We ran r²SCAN+rVV10 with HSE06 band edges on an antimony dopant on a selenium site in Ge4Se3S [P-1, #2] (chemically ordered alloy, 2i position bonded to 3 germanium atoms at 2.57 Å on average, referenced to the pure elemental phases) (remark: not checked against measurements) and found that its formation energy ΔE_f with the Fermi level at the center of the bandgap is 1.33 eV and its ground-state defect charge for E_F − E_V = E_g/2 is -1 e.

When a barium dopant on an aluminum site in Al4Sb3As [P-43m, #215] (ordered structure, atoms exchanged with the bulk elements) is calculated with r²SCAN+rVV10 with HSE06 band edges (remark: not converged with the cell's size; not checked against measurements), the formation energy ΔE_f with the Fermi level at the center of the bandgap is 0.78 eV and the ground-state defect charge for E_F − E_V = E_g/2 is -1 e.